Calculated properties

| Crystal | Space group | Case | Functional | Remark | Result |
|---|---|---|---|---|---|
| amorphous In-Ga-Zn oxide (In:Ga:Zn = 2:1:1) | - | O atom (of those within 4 Å) whose 1s level changes most at an O vacancy (charge 0) | r2SCAN with a full core hole | such values missed their lab check; a learned potential made the glass; some sites may ionize in a larger cell; some sites include a lasting rearrangement of the glass | lowest O K-edge XAS centroid among 33 sites (528–548 eV window, 1 eV broadening, aligned to the experimental peak of ZnO) 537.87 eV; O K-edge absorption centroid (528–548 eV, 1 eV broadening, calibrated to the measured ZnO peak, maximum over 33 sites) 539.02 eV; site-to-site variation (1σ) in the O K-edge XAS centroid energy across 33 sites 0.28 eV; spectral centroid Ec of the O K-edge absorption over 528–548 eV at 1 eV broadening, calibrated using the measured ZnO peak and averaged over the 4 sites with 2 In + 1 Ga coordination 538.63 eV; centroid of the O K-edge X-ray absorption spectrum between 528 and 548 eV, broadened by 1 eV, aligned to the experimental peak of ZnO and averaged over the 6 sites where O is coordinated by 2 In, 1 Ga and 1 Zn 538.39 eV |
| Ga-Zn-O in the amorphous phase (Ga:Zn at. ratio 2:1) | - | Zn atom (bonded to 4 O; 3.91 Å from the defect) at an O vacancy (charge 0; the missing O was bonded to 2 Ga and 1 Zn; nearest metals Zn at 1.6 Å, Ga at 1.7 Å, Ga at 2.4 Å, Ga at 3.1 Å and Ga at 3.2 Å) | HSE06 on r2SCAN geometries | such values missed their lab check; a learned potential made the glass | ⁶⁷Zn quadrupole coupling C_Q (eQV_zz/h) -25.0 MHz |
| Pca2₁ HfO2 with 12.5% Sc on cation sites, compensated by vacancies on 3.12% of O sites | - | (001) film at -2% biaxial strain, one quasi-random Hf28Sc4O62 cell, uniform polarization reversal through the tetragonal structure | r2SCAN+rVV10 | this method missed its lab check; the tetragonal structure is distorted; real films switch at far lower fields | intrinsic switching field from the maximum slope of the energy path, forward 19.1 MV/cm; intrinsic Ec from the steepest slope of the path (backward) 10.6 MV/cm |
| wurtzite-phase Al0.67Sc0.33N(0001) layer between two molybdenum (110) contacts held at the same potential | - | 8 cation planes thick, ordered alloy with zigzag chains of the rarer cation, bcc Mo strained to fit the film, abrupt single-domain model, with 1/3 N added for each outermost cation at its top interface, polarized away from the top interface | LDA on r2SCAN+rVV10 geometries | the same calculation in HSE06 missed its lab check; an electrode reconstructed | n-type SBH (polarization away from the interface) 0.89 eV; n-type SBH (polarization into the interface) 1.11 eV; hole SBH at the interface on the tail side of the polarization vector 1.90 eV; hole SBH at the interface on the head side of the polarization vector 1.68 eV |
| ordered Hf0.5Zr0.5O2 | Pc, no. 7 | defect pair of a Sc substitutional on Hf and a N substitutional on O, polar orthorhombic phase, Hf and Zr in alternate (001) planes, charge +3, spin 1/2, on the O site with 2 Hf and 1 Zr at a mean 2.11 Å, about C1 symmetry, nucleus: Sc with 6 O at 1.96 to 2.25 Å and 1 N at 2.29 Å, part of the defect, 2.29 Å from the atom with the most spin | r2SCAN on HSE06 geometries | not checked against measurements | nuclear quadrupole coupling constant of ⁴⁵Sc -31.5 MHz |
| monoclinic HfO2 | P21/c | Ca on Hf's site next to Si on Hf's site, charge -2, atom: Si with 4 O at 1.62 to 1.72 Å, part of the defect | HSE06 ΔSCF on r2SCAN geometries | such values missed their lab check; the frozen core may make Si's shifts 10 to 20% too large | Si 2p binding energy minus that of silicon substituting for hafnium in charge state 0 -0.72 eV |
| HI on (0001)-oriented ruthenium with a preadsorbed MeCp density of 1.9 × 10¹⁴ cm⁻² | - | 1.59 nm² cell | r2SCAN+rVV10//rev-vdW-DF2 | the same calculation in rev-vdW-DF2 missed its lab check on clean surfaces | adsorption energy E_ads (negative = bound) -0.90 eV |
| Si(100)-(2×1) with a monolayer of hydrogen (one H on every dimerized Si) | - | reaction Si-H* + BMe3 → Si-BMe2* + CH4 (ligand exchange on a hydrogen-ended surface), 1.18 nm² cell | r2SCAN+rVV10 | its k-points omit Γ, so the gap may be too wide | vacuum-aligned highest occupied eigenvalue of the initial slab -5.25 eV; slab ε_LUMO referenced to the vacuum level (before reaction) -3.56 eV; highest occupied level of the slab relative to the vacuum level after the reaction and removal of any gaseous product -4.99 eV |
| gallium(III) phosphide | - | defect pair of an interstitial H atom and a N substitutional on P, charge 0, C3v symmetry, local vibrational mode: the highest of 4, mainly a stretch of N-H | HSE06 at r2SCAN's lattice | - | harmonic wavenumber for a supercell of 64 lattice sites with single-k-point sampling 2976 cm-1 |
| 4H-SiC | P63mc | S on C's site next to Ti on Si's site, 4H polytype, charge 0, spin 1, on the quasi-cubic site of C and the quasi-cubic site of Si, about C3v symmetry, nucleus: Si with 3 C at 1.84 to 1.86 Å and 1 S at 2.16 Å, 3.73 Å from the atom with the most spin, mean of 3 alike | DD-PBE0 on HSE06 geometries | the isotropic part lacks core polarization | ²⁹Si a_iso -24.8 MHz; silicon-29 dipolar hyperfine coupling constant (A∥ − A_iso)/2 -1.75 MHz |
| SiIOCH(CH2N(CH3)2)(CH3)(ads) → dmap(ads) + SiI(ads) on NiSi(010) with Ni/Si termination (axes b < a < c) | - | dmap: 1-dimethylamino-2-propoxide | harmonic transition-state theory on rev-vdW-DF2 | this method missed its lab check on barriers; the saddle has no imaginary mode on a rigid slab | log10 of the rate constant of the forward reaction in s⁻¹ at 200 °C 11.1; log10 of the rate constant of the forward reaction in s⁻¹ at 300 °C 11.3; log10 of the rate constant of the forward reaction in s⁻¹ at 400 °C 11.4; log10 of the reverse rate constant in s⁻¹ at 300 °C, per site at unit coverages 8.6 |
| CuAl2 | I4/mcm | randomly placed interstitial B atoms, 6.2 per 100 lattice sites | LDA on PBEsol geometries | the interstitials may not be on their most stable site | Fermi-level DOS per atom 0.29 states/(eV atom) |
| monoclinic zirconium oxide | - | Pd substitutional on Zr, charge +2, spin 1, about C1 symmetry, nucleus: Zr with 7 O at 2.03 to 2.33 Å, 2.33 Å from the atom with the most spin | PBEsol on HSE06 geometries | not checked against measurements; a lower, rearranged state exists | ⁹¹Zr quadrupole coupling constant CQ -47.2 MHz |
| SiO2 layer on the 4H-SiC(1-100) surface | - | Si atom (bonded to 1 H at 1.47 Å, 1 O at 1.78 Å and 2 C at 1.85 Å; 0.7 Å from the defect's centre; 0.1 Å into the 4H-SiC from the interface) at a Si dangling bond (backed by three C) with added H (charge +1; spin moment 1 μB; 0.5 Å into the amorphous SiO2 from the interface) in a stack | r2SCAN ΔSCF on HSE06 geometries | atoms' shifts narrowly missed their lab check; one small model of the interface; the mean of any spin-split line; the defect has rebonded away from its first site; the frozen core made Si's shifts 12% too large in test molecules | ΔEB(Si 2p) relative to the mean EB inside the 4H-SiC without the defect 1.66 eV |
| SiH2Cl2 adsorbed at the bare (110) facet of GaSb | - | coverage 0.63 per nm², intact | rev-vdW-DF2//r2SCAN+rVV10 | the same calculation in r2SCAN+rVV10 missed its lab check; at best metastable, as a reacted form is lower in r2SCAN+rVV10 | adsorption energy (negative if bound) -0.39 eV |
| Ga-Zn-O in the amorphous phase (Ga:Zn at. ratio 1:5) | - | O atom (bonded to 4 Zn; 3.22 Å from the defect) at an O vacancy holding one H (charge +1; as H on metal; the missing O was bonded to 1 Ga and 3 Zn; nearest metals Ga at 1.8 Å, Zn at 2.0 Å, Zn at 2.5 Å, Zn at 2.7 Å and Ga at 3.2 Å) | r2SCAN | not checked against measurements; a learned potential made the glass; without the cell's charged background, about 0.2 eV higher per unit of positive charge; with the core hole its sign may differ | O 1s binding energy shift in the initial-state approximation, relative to the O mean in the pristine film 0.00 eV; O 1s binding energy shift in the initial-state approximation, relative to the same atom without the defect 0.07 eV |
| carbon | Fd-3m, no. 227 | defect pair of substitutional Sn and substitutional Be, charge -1, spin 1/2, about C3v symmetry, nucleus: C with 4 C at 1.54 to 1.57 Å, 2.4 Å from the atom with the most spin, mean of 3 alike | DD-PBE0 on HSE06 geometries | - | ¹³C isotropic hyperfine parameter a_iso 20.4 MHz; anisotropic ¹³C HFC A_aniso (A∥ = A_iso + 2A_aniso) 0.81 MHz; integrated spin magnetization in the atom's Voronoi volume 0.010 electrons |
| the aqueous cleavage of the Si-O bond of Si(OH)2F-OSi(OH)3 (a cluster model of SiO2) by water | - | 1 further explicit water, in pure water, associative path | DLPNO-CCSD(T)/CBS//B3LYP-D4 plus ωB97M-V/SMD solvation | this method missed its lab check; the change with temperature is unreliable | log10 of the pseudo-first-order Eyring rate constant per bond in s⁻¹ at 80 °C in pure water -1.7; log10 of the pseudo-first-order Eyring rate constant per bond in s⁻¹ at 160 °C in pure water -0.8 |
| SiI2OCH(CH3)2/Ti5Si3(0001) with mixed Si/Ti termination | - | - | rev-vdW-DF2 | this method missed its lab check; the program warned about an electronic state; some starts fell apart, so it may be short-lived | E_form relative to CH4, H2O, SiH4, HI and H2 gases -3.57 eV |
| alpha-quartz silicon dioxide | - | defect pair of a S substitutional on O and a C substitutional on Si, charge +1, spin 1/2, about C1 symmetry, nucleus: O with 2 Si at 1.61 Å, 3.29 Å from the atom with the most spin | HSE06 | - | isotropic ¹⁷O HFCC -6.75 MHz; A_dip(¹⁷O) (A∥ = A_iso + 2A_dip) -1.79 MHz; ¹⁷O quadrupolar coupling constant CQ -5.29 MHz; asymmetry parameter η 0.25; integrated spin magnetization in the atom's Voronoi volume 0.016 electrons; atomic s spin population ρs (PAW sphere) 0.001 electrons |
| hafnium disulphide | P-3m1, no. 164 | 1T polytype, in tension along [2-1-10], other stresses relaxed | r2SCAN+rVV10 | - | gap between the layers (at 12.5% tensile strain) 2.974 Å |
| a Si dangling bond (backed by two Si and one O) with added S near the interface of HfO2/SiO2 on Si(001) | - | 0.6 Å into the Si from interface 1, the upper (001) face of Si against SiO2 | HSE06 | one site in one model | total spin moment in charge state -1 0.00 μB; shortest interatomic distance from the S atom to a bonded neighbour, Si, charge state -1 2.042 angstrom; intrinsic atomic orbital (IAO) partial charge of S in charge state -1 -0.68 e |
| In-Ga-O in the amorphous phase (In:Ga at. ratio 3:1) | - | In atom (bonded to 5 O; 2.82 Å from the defect) at interstitial H (charge -1; as H on metal; nearest metals In at 1.8 Å, In at 2.1 Å, In at 2.3 Å, In at 2.8 Å and In at 3.5 Å) | r2SCAN | such values missed their lab check, which had only other elements; a learned potential made the glass; usually not the lowest form at this charge | ¹¹⁵In quadrupolar coupling constant C_Q -164 MHz; electric field gradient asymmetry parameter 0.27 |
| elementary step HfH(NH2)Cl* → HfH(NH2)* + Cl* at the Hf/N-terminated (100) surface of HfN | - | - | r2SCAN+rVV10//rev-vdW-DF2 | this method puts whole depositions too far uphill | ΔrE for separately adsorbed species 0.35 eV |
| dissociation of adsorbed Si3H8 into adsorbed SiH3SiH2SiH2 and H on O-covered, Si-terminated tetragonal WSi2(112) (12.9 O nm⁻²) | - | 1.24 nm² cell | rev-vdW-DF2 | the surface itself rearranges; may include a further rebuilding of the surface | length of the breaking Si-H bond in the transition state 2.15 angstrom; TS imaginary mode frequency with a frozen slab (absolute value) 1057 cm-1; net atomic Bader charges summed over the adsorbate in the transition state -0.31 e; ZPE correction to the forward barrier -0.05 eV |
| clean Ta(110) surface | - | surface Ta atom (bonded to 10 Ta, and to B and Cl of the adsorbate; 0.1 Å above the adsorbate-free surface's top heavy atom; one of 2 alike) beside the adsorbed product of the step BCl3 → BCl2* + Cl*, coverage 0.81 per nm² | r2SCAN ΔSCF on r2SCAN+rVV10 geometries | its lab check passed, but had no case like this; the product may have lower forms | Ta 4f7/2 binding energy (referenced to the Fermi level, calibrated to one measured line) 22.13 eV; ΔEB(Ta 4f7/2) relative to the substrate line 0.56 eV; Ta 4f7/2 XPS shift due to initial-state effects, measured from the substrate's own peak 0.67 eV; final-state contribution to the Ta 4f7/2 core-level shift relative to the substrate peak -0.11 eV |
| In-Zn-O in the amorphous phase (In:Zn at. ratio 1:2) | - | Zn atom (neighbours O at 1.91, 1.96, 2.01 and 2.01 Å; nearest metal In at 2.86 Å; 2.46 Å from the defect) at interstitial H (charge +1; as a hydroxyl; nearest metals Zn at 2.4 Å, Zn at 2.5 Å, Zn at 2.6 Å, In at 2.7 Å and Zn at 3.0 Å) | HSE06 ΔSCF on r2SCAN geometries | not checked against measurements; a learned potential made the glass; without the cell's charged background, about 0.2 eV higher per unit of positive charge | XPS chemical shift ΔEb of the Zn 2p level relative to its mean in the defect-free film 0.11 eV |
| aluminium arsenide | F-43m, no. 216 | recoiling Al atom, bonded to 4 As, 144-atom cell at 0 K, kicked about 3° off [110], 38° from pointing at a bonded neighbour, on a line that passes 0.2 Å from the Al atom 4.0 Å ahead, one trajectory after a recoil of 11.9 eV | r2SCAN molecular dynamics | - | distance of the primary knock-on atom (PKA) from its initial position at 3.67 fs 0.34 angstrom; distance of the primary knock-on atom (PKA) from its initial position at 4.92 fs 0.45 angstrom; distance of the primary knock-on atom (PKA) from its initial position at 7.51 fs 0.67 angstrom; distance of the primary knock-on atom (PKA) from its initial position at 11.77 fs 1.00 angstrom; distance of the primary knock-on atom (PKA) from its initial position at 16.6 fs 1.31 angstrom; distance of the primary knock-on atom (PKA) from its initial position at 24.85 fs 1.79 angstrom |
| In-Zn-O in the amorphous phase (In:Zn at. ratio 2:1) | - | O atom (neighbours Zn at 1.93 Å (which has 4 O), Zn at 2.03 Å (4 O), Zn at 2.05 Å (4 O), In at 2.22 Å (6 O)), defect-free, quenched sample 1, 1 eV broadening, energy scale calibrated to ZnO's measured peak | r2SCAN with half a core hole | not checked against measurements; a learned potential made the glass | O K-edge absorption cross section at the 1st of 3 peaks 1.25 Mb; oxygen K-edge photoabsorption cross section at peak 2 of 3 0.61 Mb; O K-edge XAS peak height (absolute cross section, 3rd of 3 peaks) 0.47 Mb |
| In-Zn-O in the amorphous phase (In:Zn at. ratio 1:3) | - | Zn atom (bonded to 4 O at 1.98 to 2.08 Å), defect-free, quenched sample 6 | r2SCAN | such values missed their lab check; a learned potential made the glass | ⁶⁷Zn quadrupole coupling C_Q (eQV_zz/h) 21.0 MHz; electric field gradient asymmetry parameter 0.63 |
| amorphous mixed oxide of indium, gallium and zinc in the atomic proportions 2:1:3 | - | O atom (bonded to 2 In and 2 Zn; 3.39 Å from the defect) at an O vacancy holding one H (charge -1; as H on metal; the missing O was bonded to 2 In, 1 Ga and 1 Zn; nearest metals In at 2.0 Å, In at 2.2 Å, Zn at 2.5 Å, Ga at 3.0 Å and Zn at 3.1 Å) | r2SCAN | not checked against measurements; a learned potential made the glass; metals trap two of the electrons, and in HSE06 such forms are almost never as stable as charge +1; without the cell's charged background, about 0.2 eV higher per unit of positive charge; with the core hole its sign may differ | O 1s binding energy shift in the initial-state approximation, relative to the O mean in the pristine film -0.47 eV; O 1s binding energy shift in the initial-state approximation, relative to the same atom without the defect -0.06 eV |
| 2H-MoS2 (P63/mmc) with Ti on 4.17% of the Mo sites (7.7×10²⁰ cm⁻³) | - | bulk layered crystal, periodic array of neutral dopants, at the undoped r2SCAN+rVV10 lattice, no spin-orbit coupling | r2SCAN on r2SCAN+rVV10 geometries | not checked against measurements; its carriers just fill a band of the ordered array, and might be free in a random alloy | shift caused by doping in the lowest of the levels split from the top of the valence band -0.691 eV; share of the valence-band-edge spectral weight in the lowest split level 9 %; energy shift upon doping of the second-lowest component of the split valence band maximum 0.140 eV; spectral weight carried by the second-lowest component of the split valence band maximum 89 % |